First-principles data

Crystal; Space group; Method; Remark; Excess of the least direct gap over the band gap by DD-r2SCANH [eV]
Sc2SiO5; P21/c; DD-r2SCANH; -; 0.24
ErCuOS; R-3m; DD-r2SCANH; 4f levels left out; 0.06